formula, symmetry, case, method, remark, total magnetic moment per cell [μB], maximum atom-resolved spin moment [μB]
B1 MgO, -, "neutral magnesium vacancy, supercell of 54 atoms", PBEsol, -, 1.967, 0.158
double perovskite Ba2LuNbO6, -, "neutral barium vacancy, supercell of 30 atoms", LAK, -, 2, 0.190
LiNbF6, R-3, "neutral interstitial copper atom, -2% biaxial strain in the (0001) plane (cubic {111}), 32-atom supercell", r2SCAN, -, 1, 0.224
Ta3NbO10, Pm, "N substituting for O (site 8 of 10), 10% N", AM05, "doubtful: the moment doesn't fit the electron count, so bands are partly filled on this k-mesh", 0.661, 0.365
Ta2O5, Pbam, "W substituting for Ta, 1 in 8", PBEsol, doubtful, 0.089, 0.034
NaSbO2, C2/c, "neutral antimony vacancy, supercell of 32 atoms", LDA, -, 0.999, 0.145
AlBNP, P-6m2, "neutral antisite boron on the phosphorus sublattice, supercell of 48 atoms", r2SCAN+rVV10, -, 0.053, 0.006
Ga4AlSb5, Cm, "neutral antimony vacancy (site 5 of 5), supercell of 30 atoms", PBEsol+D3, "doubtful: the moment doesn't fit the electron count, so bands are partly filled on this k-mesh", 0.555, 0.111